Computed values

compound & space group & system & theory & net magnetic moment μ [Bohr magnetons per atom] \\
\hline
Pd$_2$FeNiO$_4$ & No. 12 & - & PBE & 0.23 \\
Cr$_2$HfZrN$_4$ & No. 65 & -4.5% biaxial strain in the (001) plane, other dimensions held & WC & 0.65 \\
TaReS$_4$ & No. 187 & - & PW91 & 0.05 \\
FePtCo & No. 156 & - & r2SCAN & 1.74 \\
Fe$_7$Co$_4$Pt$_3$ & No. 123 & - & r2SCAN & 2.14 \\
HgCoVO4 & Cmcm & - & r2SCAN & 0.56 \\
Co$_3$Au$_3$Sn$_2$ & No. 187 & - & PW91 & 0.42 \\
WV2MoO10 & P-4 & - & mBJ & 0.14 \\
FeAs & No. 62 & on the lattice of FeP & vdW-DF-cx & 0.00 \\
FeVS$_2$Te$_2$ & - & two-dimensional crystal & MS2 & 0.05 \\
CoZnO$_2$ & No. 8 & -2.25% biaxial strain in the (001) plane, other dimensions held & PBEsol & 0.00 \\
Co4TiAl3 & Im-3m & - & PW91 & 0.09 \\